Calculated properties

| Compound | Symmetry | Case | Method | Remark | Result |
|---|---|---|---|---|---|
| Fe6Co5Ni | Cmmm | - | r2SCAN+rVV10 | - | DOS near E$_F$ (about ±0.4 eV) 0.619 states/eV per atom; spin polarization P close to the Fermi level -56.72 %; max. atomic spin moment m$_s$ 3.097 μB |
| MgSn$_3$O$_4$ | Pmm2 | free-standing 2D crystal, N = 2 layers | r2SCAN+rVV10 | doubtful | conduction band minimum below the vacuum level 3.81 eV |
| HfTi$_2$N$_3$ | P$\bar{3}$m1 | boron substituting for nitrogen (next to 3 Hf and 3 Ti), 1 in every 12 substituted | SevenNet-0 (machine-learned potential) | - | ΔE$_{sub}$ 2.63 eV |
| TiRuIrAl | Cmm2 | neutral iridium antisite on the ruthenium site, referenced to the elemental phases, 32 atoms per supercell, biaxial ε$_∥$ = +3.6% in (110) | PBEsol | - | formation enthalpy -0.07 eV |
| PtTe | R$\bar{3}$m | free-standing 2D crystal, N = 3 layers | r2SCAN | - | DOS near E$_F$ (about ±0.2 eV) 0.458 states/eV per atom |
| SnSSe | P3m1 | neutral sulfur antisite on the selenium site (site 2 of 2), 24-site supercell, all Δμ = 0 relative to the elemental phases | MACE-MPA-0+D3(BJ) (machine-learned potential) | - | formation enthalpy -0.27 eV |
| SnSi$_2$GeO$_8$ | C2 | - | PBEsol | - | volume 15.3 A^3/atom |
| HfSTe | P$\bar{6}$m2 | neutral tellurium antisite on the sulfur site, 24-site supercell, all Δμ = 0 relative to the elemental phases | PBE+D3(BJ) | - | formation enthalpy 1.21 eV |
| Sr$_2$PtAgAs$_2$ | P$\bar{6}$m2 | neutral platinum antisite on the silver site, supercell of 24 atoms | PBEsol | doubtful: the average over energy may be far from the value at the Fermi level itself, and can even change the other way | DOS near E$_F$ (about ±0.4 eV) 0.389 states/eV per atom |
| Hf$_2$SnGeO$_8$ | I$\bar{4}$m2 | - | PBE | - | conduction-band effective mass 0.41 m_0 |
| ordered Sn$_{0.5}$Si$_{0.5}$C (10$\bar{1}$0) | P6$_3$mc | 14.5 Å thick | PBE | - | surface energy σ 1.57 J/m² |
| ordered AlSe$_{0.5}$S$_{0.5}$ | Pmn2$_1$ | neutral selenium antisite on the sulfur site, supercell of 32 atoms | PBE | - | average outward relaxation of the first-neighbor shell around the defect 0.085 angstrom; maximum displacement of a host atom from its unrelaxed position 0.106 angstrom |
| Si$_2$CGe | P3m1 | - | PBEsol | - | volume 15.0 A^3/atom |
| Ta$_3$CrSe$_8$ | - | arsenic substituting for selenium (site 3 of 4) in a sheet, 1 in every 24 substituted | PET-OMat-S (machine-learned potential) | - | ΔE$_{sub}$ 1.08 eV |
| AgGaSeTe (010) | Cm | 7.9 Å thick | optB88-vdW | doubtful: the cells may differ in a second way, such as a distortion that only some of them made, so their differences needn't come from the stated change | DOS near E$_F$ (about ±0.2 eV) 0.191 states/eV per atom |
| AuCu3-type LaSn$_3$ | - | - | r2SCAN | - | DOS near E$_F$ (about ±0.4 eV) 0.533 states/eV per atom |
| Sc2In2GaN5 | Cm | O substituting for N (site 4 of 5), 1 in 15 | r2SCAN | - | cell parameter a 10.60 angstrom; b-axis length 3.209 angstrom; c 7.852 angstrom; average nearest-neighbor distance at the 6-coordinate dopant site 2.333 angstrom; lattice volume change on a per-atom basis 0.847 % |
| InGa$_2$As$_3$ | I$\bar{4}$m2 | - | rVV10 | - | volume 26.0 A^3/atom |
| ordered Ta$_{0.5}$Nb$_{0.5}$ | P2$_1$/m | - | PET-OMAD-S (machine-learned potential) | without LO-TO splitting | highest optical phonon frequency at Γ 184 1/cm |
| Ga7HgAs8 | Cm | close pair | PBE | - | d$_{min}$(Hg–Hg) 4.041 angstrom |
| rocksalt NiO | - | - | LDA | - | magnetic moment per atom 0.00 μB/atom |
| MoN | P6$_3$/mmc | vanadium substituting for molybdenum (site 2 of 2), 1 in every 16 substituted | LDA | - | ΔE$_{sub}$ -1.36 eV |
| IrCoPd$_2$As$_2$ | Pmn2$_1$ | - | PET-OMat-S (machine-learned potential) | - | K$_0$ 162 GPa |
| ZrGe$_2$ (001) | Cmcm | 7.5 Å thick | PBE | doubtful: it includes the strain energy of another functional's geometry | surface energy σ 1.16 J/m² |